DFT results

HSE06 run on wurtzite AlN in P63mc, B on Al's site next to Zr on Al's site, charge -1, spin 1, about Cs symmetry, nucleus: N with 4 Al at 1.87 to 1.91 Å, 3.74 Å from the atom with the most spin, mean of 2 alike (remark: sensitive to the k-mesh) finished: principal ¹⁴N hyperfine value (smallest in size) = 9.66 MHz, principal ¹⁴N hyperfine value (middle in size) = 9.73 MHz, principal ¹⁴N hyperfine value (largest in size) = 11.9 MHz, core-polarization part of the isotropic ¹⁴N hyperfine coupling = -0.45 MHz